Computed values

We ran hybrid DFT (HSE06) on KGdTe$_4$ in P4/nbm and found that its calculated electronic band gap is 0.7 eV.
We ran DFT (r2SCAN) on Li$_4$Sc$_3$NpSe$_8$ in R$\bar{3}$m and found that its scandium 3d occupation number per atom is 1.6, its neptunium 6d occupation number per atom is 2.1, its neptunium 5f occupation number per atom is 4.2, its band center ε_5f − E$_{VBM}$ of occupied Np states is -0.59 eV, its selenium 4p occupation number per atom is 4.9 and its band center ε_4p − E$_{VBM}$ of occupied Se states is -3.10 eV.